WC predicts that a (100) slab of tetragonal VGa3 [I4/mmm] (film 5.5 angstroms in thickness) (remark: doubtful: the cell may not be fully relaxed) has a net magnetic moment μ of 0.16 μ_B/atom. HSE03 predicts that Ni_Pt (site 3 of 3) in orthorhombic Sr2CaPt4Ga3 [C222] (substitution level 1/12) has a N(E) within ~0.4 eV of E_F of 0.406 states/eV per atom. MS0 predicts that monoclinic ordered Mg0.625Zn0.375O [Pm] (remark: doubtful: it includes the strain energy of another functional's geometry) has a mixing energy relative to ZnO and MgO in the R3m structure of -10.61 meV/atom. PBEsol predicts that a (110) slab of monoclinic Ca3Au4Ge2 [C2/m] (film 8.2 angstroms in thickness) has a specific surface energy of 1.03 J/m². r2SCAN gives a film, in (001) orientation, of neodymium monotelluride (around 10 angstroms thick, outermost neodymium swapped out for lanthanum) a WF of 2.62 eV. optPBE-vdW predicts that a (010) slab of orthorhombic Y3Ir [Pnma] (film 4.6 angstroms in thickness) has a N(E) within ~0.2 eV of E_F of 0.737 states/eV per atom. EAM (force field) gives tetragonal Ta8Co [I4/mmm] (remark: without LO-TO splitting) a highest Γ-point phonon frequency of 165 cm⁻¹. MS0 predicts that Sr7In3O2 [P2/m] has a N(E) within ~0.4 eV of E_F of 0.422 states/eV per atom.